First-principles data

Mg2Cu2BiSb (P-4m2, no. 115) | SevenNet-0 (machine-learned potential) | bulk modulus: 65 GPa
Ta3Ir4Co (P4/mmm, no. 123) | MACE-MPA-0 (machine-learned potential) | bulk modulus: 274 GPa
Cs2WBr6 (Fm-3m) | PBEsol+U | bulk modulus: 12 GPa
Sc2SbS (R-3m, no. 166), with the lattice vectors of Sc2BiS | DFT-r2SCAN | bulk modulus: 73 GPa
Sr2CaCl6 (C2/m, no. 12) | DFT-PBEsol | bulk modulus: 16 GPa
SrAl6Zn4 (P-6m2) | DFT-PBEsol | bulk modulus: 70 GPa
LiAg2SbSe4 (P-42m, no. 111) | PET-OMat-S (machine-learned potential) | bulk modulus: 10 GPa
ZnHfO3 (R-3c) | MACE-MPA-0 (machine-learned potential) | bulk modulus: 187 GPa
MgZn5S3Te3 (P3m1, no. 156) | PET-OMAD-S+D3(BJ) (machine-learned potential) | bulk modulus: 62 GPa
Ba3CaTi4O10 (I4/mmm, no. 139), with the lattice vectors of Ba3EuTi4O10 | DFT-PBEsol | bulk modulus: 132 GPa
AlGa3S4Cl4 (Cm) | rVV10 | bulk modulus: 24 GPa
MgScInSiO6 (R3, no. 146) | MACE-MPA-0 (machine-learned potential) | bulk modulus: 150 GPa
Zr6CSn (R-3) | DFT-PBEsol | bulk modulus: 111 GPa
Ta3WC4 (Pm-3m, no. 221) | PET-MAD-S 1.6 (machine-learned potential) | bulk modulus: 285 GPa
MoCo2Ni (I4/mmm) | MACE-MPA-0 (machine-learned potential) | bulk modulus: 264 GPa
CaTa7O9 (P4/mmm, no. 123), with the lattice vectors of BaTa7O9 | MACE-MPA-0 (machine-learned potential) | bulk modulus: 182 GPa
Ti4NbGa3 (I4/mmm, no. 139) | MACE-MPA-0 (machine-learned potential) | bulk modulus: 129 GPa
Y2ZrIr3 (P4/mmm) | DFT-PBEsol | bulk modulus: 154 GPa
Ni4CuSn (C2/m, no. 12) | SevenNet-0 (machine-learned potential) | bulk modulus: 173 GPa
ScAgGa (P-62m, no. 189) | PET-OMat-S (machine-learned potential) | bulk modulus: 83 GPa
CoNi2Sb8 (P-1, no. 2) | MACE-MPA-0 (machine-learned potential) | bulk modulus: 81 GPa
Fe2Co2Si (R-3m, no. 166) | DFT-PBEsol | bulk modulus: 229 GPa
VFeIr2 (Pmmm, no. 47) | SevenNet-0 (machine-learned potential) | bulk modulus: 238 GPa
BiSb3P4Se4 (P1, no. 1) | rVV10 | bulk modulus: 21 GPa